[r²SCAN] AlGa7As8 (F-43m), gallium-site nickel, ordered-alloy cell, site 4a, As coordination number 4, mean interatomic distance to these As atoms 2.46 Å: nearest-neighbour distance dNN of Ni (neighbour: As), charge 0 = 2.35 Å, Ni displacement from the ideal lattice site, charge state 0 = 0.06 Å, nearest-neighbour distance dNN of Ni (neighbour: As), charge -1 = 2.33 Å, Ni displacement from the ideal lattice site, charge state -1 = 0.06 Å, nearest-neighbour distance dNN of Ni (neighbour: As), charge -2 = 2.30 Å, Ni displacement from the ideal lattice site, charge state -2 = 0.07 Å